Relaxed structures from a DFT study of cleavage through a sheet of La on Ir sites in the (111) plane of Ir (Fm-3m); 3.91 La per nm² or 1 per 4 primitive cells of the plane, neutral cell, cut between atomic planes 2.22 Å apart

They can include metastable forms, forms that only their symmetry keeps from distorting, and reference structures, such as a clean host or a free molecule. Many lattices were held, and may come from another functional. Learned potentials proposed many of the starting structures, and made any amorphous part.

A slab (27 Ir and 1 La atoms), relaxed in r2SCAN with the first 4 atoms held:
28
Lattice="5.4355 0 0 2.7177 4.7073 0 0 0 25.8" pbc="T T F"
Ir 1.36 0.784 12.907
Ir 4.077 0.784 12.907
Ir 2.718 3.137 12.907
Ir 5.436 3.137 12.907
Ir 1.36 0.784 6.299
Ir 4.077 0.785 6.299
Ir 2.72 3.136 6.299
Ir 5.435 3.136 6.299
Ir 2.719 1.568 8.459
Ir 5.436 1.568 8.459
Ir 4.077 3.921 8.459
Ir 6.795 3.922 8.465
Ir 1.36 2.351 10.674
Ir 4.077 2.353 10.674
Ir 2.719 4.707 10.674
Ir 5.435 4.707 10.674
Ir 2.718 1.568 15.13
Ir 5.436 1.568 15.13
Ir 4.077 3.922 15.13
Ir 6.795 3.922 15.109
Ir 0.003 0 17.334
Ir 2.716 0 17.334
Ir 1.36 2.35 17.334
Ir 4.077 2.353 17.38
Ir 4.077 0.808 19.505
Ir 2.74 3.125 19.505
Ir 5.415 3.125 19.505
La 1.36 0.784 20.686

A periodic cell of the crystal with a sheet of the guest (Ir27La), relaxed in r2SCAN:
{"group": "R-3m", "cell": {"a": 5.435, "c": 47.538}, "sites": [["Ir", "6c", 0, 0, 0.1431], ["Ir", "6c", 0, 0, 0.2863], ["Ir", "6c", 0, 0, 0.4314], ["Ir", "9e", 0, 0.5, 0], ["Ir", "18h", 0.001, 0.5005, 0.4294], ["Ir", "18h", 0.0012, 0.5006, 0.8568], ["Ir", "18h", 0.0077, 0.5038, 0.2828], ["La", "3a", 0, 0, 0]]}
